First-principles data

rev-vdW-DF2 run on zinc-blende AlAs [F-43m], Br substituting for As, 1 in 27 (remark: doubtful) finished: ΔE_sub = 2.03 eV
PET-MAD-S 1.6 (machine-learned potential) run on tetragonal Cd2SPo [#122], Se replacing Po, substitution level 1/8 finished: ΔE_sub = -0.80 eV